Crystal & Symmetry & Theory & avg. NN distance at the Mo site (6 neighbors) [Å] \\
\hline
ZrMoSe2Te2 & P2/m & r2SCAN+rVV10 & 2.725 \\
WMo2VO8 & P2/m & DFT (r2SCAN) & 2.017 \\
NbMoSe$_{5}$ & P2$_{1}$/m, #11 & rev-vdW-DF2 & 2.590 \\
TiMoSe$_{4}$ & P2/m, #10 & rev-vdW-DF2 & 2.559 \\
MoTiSSe$_{3}$ & Pm, #6 & r2SCAN+rVV10 & 2.530 \\
HfMo$_{2}$VN$_{4}$ & Cm, #8 & DFT-PBEsol & 2.177 \\
Mo$_{3}$Se$_{3}$S$_{2}$Te & Cm, #8 & r2SCAN+D3(BJ) & 2.518 \\
MoTa2SnSe8 & P2/m & r2SCAN+rVV10 & 2.623 \\